First-principles data

monoclinic Sn2SiTeSe2S (Cm) | B3LYP (remark: doubtful: it includes the strain energy of another functional's geometry) | alloy formation enthalpy from the Cm parent compounds Sn2SiSe3S and Sn2SiTe3S: -7.046 meV/atom